Simulation summary

[DFT (PBEsol)] MnZn in Pm-3m (remark: not the ground state): net magnetization = 1.39 μB per atom